First-principles data

Calculations on tetrakis(dimethylamido)hafnium adsorbed on a full inhibitor layer of imidazole (bound by imidazole + OH* → C3H3N2* + H2O; 3.3 per nm²) on amorphous HfO₂ surface bearing 6.7 OH groups per nm² (1.19 nm² surface unit cell) with transition-state theory on ωB97M-V//r²SCAN+rVV10 (remark: not checked against measurements; one patch of a glass that a learned potential made; with estimated vibrations) yield an Arrhenius activation energy Ea,des for desorption of the intact molecule, T = 250 °C of 1.54 eV, a log10 of the rate constant for non-dissociative desorption in s⁻¹ at 150 °C of 3.3, a log10 of the rate constant for non-dissociative desorption in s⁻¹ at 250 °C of 6.8 and a log10 of the rate constant for non-dissociative desorption in s⁻¹ at 350 °C of 9.2.